First-principles data

As measured, unstrained ZnGeP2 (chalcopyrite, I-42d) has a smallest direct gap of 2.37 eV (298 K). At the r²SCAN0 level, chalcopyrite ZnGeP2 (I-42d) (+3% uniaxial strain along [110]) shows a calculated lowest direct band-gap energy E_dir of 2.567 eV.

According to DFT (PBEsol), CoNi4Al5 (P3m1) has a unit-cell edge length a of 2.712 Å, a c lattice constant of 19.61 Å, a volumetric mass density of 5.699 g/cm^3, an average nearest-neighbor distance of 2.419 Å, a smallest first-neighbour distance of aluminum of 2.401 Å and a d_max from Al to its first coordination shell of 2.816 Å.

At the DFT (PBEsol) level, La4Au3Li (Pmm2) shows a volume per atom of 26.7 A^3/atom.

At the hybrid DFT (HSE06) level, Au7Pt (I4/mmm) shows a ΔEf of 0.00 eV per atom.

At the hybrid DFT (HSE06) level, InAlN2 (P-3m1) (remark: doubtful: it includes the strain energy of another functional's geometry) shows a ΔEf of -0.43 eV per atom.

At the hybrid DFT (HSE06) level, TaAu (Cmme) (remark: doubtful: it includes the strain energy of another functional's geometry) shows a ΔEf of -0.10 eV per atom.

According to DFT (r2SCAN), Zn3Se2Te (I-4m2) has a ΔEf of -0.73 eV per atom.

At the HISS+SOC level, ditungsten trinitride (P6_3/mmc) (+2.4% uniaxial strain along [0001]) shows a density of states within about 0.2 eV of the Fermi energy of 0.272 states/eV per atom.